DFT results

Formula & Space group & System & Functional & Remark & Total formation energy of the relaxed residual defects [eV] \\
\hline
silica & - & recoiling O atom, α-quartz prototype, PKA CN = 2 (Si), N = 180 atoms, T = 0 K, v_0 along [1 -0.75 -0.25 0.2], 66° to a PKA→neighbor bond, impact parameter b = 1.4 Å for O 3.0 Å downrange, E_PKA = 17.2 eV, single run & r2SCAN meta-GGA & not checked against measurements & 7.56 \\
magnesium oxide & Fm-3m & recoiling O atom, individual trajectory, 184-atom cell, T = 0 K, struck atom bound to 6 Mg atoms and given 67.5 eV of kinetic energy, directed about 3° from [111] and 53° from the direction of a bonding partner, Mg atom 3.6 Å forward along the recoil axis at a lateral offset of 0.2 Å & r2SCAN meta-GGA & not checked against measurements & 10.05 \\
silicon nitride & - & recoiling N atom, β-Si3N4 structure, on a threefold axis, bonded to 3 Si, 182-atom cell at 0 K, kicked along [-0.81 1 -0.19 -0.42], 18° from pointing at a bonded neighbour, on a line that passes 0.6 Å from the Si atom 1.6 Å ahead, one trajectory after a recoil of 32.6 eV & RPBE on r²SCAN geometries & not checked against measurements & 9.23 \\
gallium arsenide & F-43m & recoiling As atom, individual trajectory, 144-atom cell, T = 0 K, struck atom bound to 4 Ga atoms and given 11.9 eV of kinetic energy, directed about 3° from [111] and 68° from the direction of a bonding partner, Ga atom 4.2 Å forward along the recoil axis at a lateral offset of 2.1 Å & HSE06 on r²SCAN geometries & not checked against measurements & 6.90 \\
aluminum oxide & - & recoiling Al atom, α-Al2O3 structure type, 6 coordinating O atoms, supercell of 190 atoms at 0 K, launched along [1 -0.12 -0.88 -0.05] with 81 eV of kinetic energy, 38° from the vector to a coordinating atom, Al atom 2.7 Å ahead lying 0.8 Å off the recoil line, individual trajectory & RPBE on r²SCAN geometries & not checked against measurements & 11.25 \\
carbon & Fd-3m & recoiling C atom, primary knock-on atom with 4 bonds to C, given 35.7 eV of kinetic energy along [-1 0.19 0], 47° from head-on with a bonded neighbor, aimed 0.7 Å wide of the C atom 3.5 Å ahead, one 184-atom simulation at 0 K & r2SCAN meta-GGA & not checked against measurements; run without spin, though a magnetic state lies lower & 18.77 \\
SiC & F-43m & recoiling C atom, bonded to 4 Si, 184-atom cell at 0 K, kicked along [1 0.08 0.09], 55° from pointing at a bonded neighbour, on a line that passes 0.5 Å from the C atom 4.3 Å ahead, one trajectory after a recoil of 22.6 eV & HSE06 on r²SCAN geometries & not checked against measurements & 11.74 \\
hafnia & - & recoiling O atom, monoclinic baddeleyite structure, axes a < b < c, β = 99°, bonded to 3 Hf, 192-atom cell at 0 K, kicked about 3° off the line of one of its bonds, away from that neighbour, 33° from pointing at a bonded neighbour, 112° from the c axis, on a line that passes 1.0 Å from the O atom 2.3 Å ahead, one trajectory after a recoil of 29.7 eV & HSE06 on r²SCAN geometries & not checked against measurements & 4.96 \\
Si2N2O & - & recoiling O atom, sinoite structure, axes c < b < a, bonded to 2 Si, 200-atom cell at 0 K, kicked along [0.31 -1 -0.4], 80° from pointing at a bonded neighbour, on a line that passes 0.8 Å from the N atom 4.1 Å ahead, one trajectory after a recoil of 13.1 eV & RPBE on r²SCAN geometries & not checked against measurements & 6.79 \\
GeSi & F-43m & recoiling Si atom, 144-atom simulation box at 0 K, individual trajectory at recoil energy 22.6 eV, 4 bonded Ge neighbours, impulse along [1 1 0.17] at 28° to the direction towards one of them, Si atom 3.9 Å forward along the recoil axis and 0.5 Å off it & HSE06 on r²SCAN geometries & not checked against measurements & 2.97 \\
germanium & Fd-3m & recoiling Ge atom, primary knock-on atom with 4 bonds to Ge, given 14.3 eV of kinetic energy along [-1 -0.32 -0.49], 54° from head-on with a bonded neighbor, aimed 0.6 Å wide of the Ge atom 4.7 Å ahead, one 144-atom simulation at 0 K & HSE06 on r²SCAN geometries & not checked against measurements & 6.20 \\
AlN & P63mc & recoiling Al atom, wurtzite structure, bonded to 4 N, 192-atom cell at 0 K, kicked along [0.91 -0.22 -0.69 -1], 48° from pointing at a bonded neighbour, on a line that passes 0.9 Å from the N atom 4.3 Å ahead, one trajectory after a recoil of 42.8 eV & RPBE on r²SCAN geometries & not checked against measurements & 11.13 \\